Calculated properties

Crystal, Method, Result
"Cu2ZnSnSe4 (001) (I-4) deposited on PbTiO3 (100) (P4mm), coincidence cell 2", r²SCAN+rVV10 with HSE06 band edges, valence band discontinuity ΔE_v (positive if higher in Cu2ZnSnSe4) 1.59 eV; conduction band discontinuity ΔE_c (positive if higher in Cu2ZnSnSe4) -0.509 eV
MnIr (112) (P4/mmm)/Hf5Si3 (10-10) (P6_3/mcm) stack, r²SCAN+rVV10, W_sep 4.91 J/m2; smallest cross-interface atomic separation 2.34 Å; ΔΦ (MnIr relative to Hf5Si3) 0.480 eV
TmAu (100) (Pm-3m)/ZrSiS (001) (P4/nmm) stack, r²SCAN+rVV10, W_sep 2.24 J/m2; smallest cross-interface atomic separation 2.72 Å; ΔΦ (TmAu relative to ZrSiS) -1.25 eV
Cu2HgGeS4 (001) (I-42m)/Bi2O3 (10-1) (P2_1/c) stack, r²SCAN+rVV10, W_sep 0.480 J/m2; smallest cross-interface atomic separation 1.95 Å; dipole potential step across the interface 0.885 eV